First-principles data

Cu2S [P43212] was studied in r²SCAN, where its rms displacement at 298 K (Cu, c) equals 0.120 Å, its rms displacement at 298 K (Cu, perpendicular to c) equals 0.114 Å, its rms displacement at 298 K (S, c) equals 0.098 Å and its rms displacement at 298 K (S, perpendicular to c) equals 0.093 Å.
Within r²SCAN+U, LiSrCoF6 [P21/c] is found to have a rms displacement at 298 K (Co, a) of 0.085 Å, a rms displacement at 298 K (Co, b) of 0.091 Å, a rms displacement at 298 K (Co, c) of 0.094 Å, a rms displacement at 298 K (F, a) of 0.122 Å, a rms displacement at 298 K (F, b) of 0.122 Å and a rms displacement at 298 K (F, c) of 0.133 Å.
superfluorous phase B (Mg10Si3O14F4) was studied in r²SCAN, where its rms displacement at 298 K (O, a) equals 0.066 Å, its rms displacement at 298 K (O, b) equals 0.066 Å, its rms displacement at 298 K (O, c) equals 0.065 Å, its rms displacement at 298 K (F, a) equals 0.080 Å, its rms displacement at 298 K (F, b) equals 0.085 Å and its rms displacement at 298 K (F, c) equals 0.081 Å.
Within r²SCAN+rVV10, CuSO4 [P21/m] is found to have a rms displacement at 298 K (O, a) of 0.128 Å, a rms displacement at 298 K (O, b) of 0.136 Å and a rms displacement at 298 K (O, c) of 0.131 Å.
SnGeO4 [Cmmm] was studied in r²SCAN, where its rms displacement at 298 K (O, a) equals 0.069 Å, its rms displacement at 298 K (O, b) equals 0.077 Å and its rms displacement at 298 K (O, c) equals 0.060 Å.
Within r²SCAN, CoU2S5 [C2/c] is found to have a rms displacement at 298 K (Co, a) of 0.106 Å, a rms displacement at 298 K (Co, b) of 0.106 Å, a rms displacement at 298 K (Co, c) of 0.129 Å, a rms displacement at 298 K (U, a) of 0.088 Å, a rms displacement at 298 K (U, b) of 0.093 Å and a rms displacement at 298 K (U, c) of 0.076 Å.
YNiAl2 [Cmcm] was studied in r²SCAN, where its rms displacement at 298 K (Y, a) equals 0.083 Å, its rms displacement at 298 K (Y, b) equals 0.072 Å, its rms displacement at 298 K (Y, c) equals 0.077 Å, its rms displacement at 298 K (Ni, a) equals 0.068 Å, its rms displacement at 298 K (Ni, b) equals 0.081 Å and its rms displacement at 298 K (Ni, c) equals 0.072 Å.
Within r²SCAN, NbBO4 [I41/amd] is found to have a rms displacement at 298 K (Nb, c) of 0.042 Å, a rms displacement at 298 K (Nb, perpendicular to c) of 0.046 Å, a rms displacement at 298 K (B, c) of 0.052 Å, a rms displacement at 298 K (B, perpendicular to c) of 0.060 Å, a rms displacement at 298 K (O, c) of 0.054 Å and a rms displacement at 298 K (O, perpendicular to c) of 0.067 Å.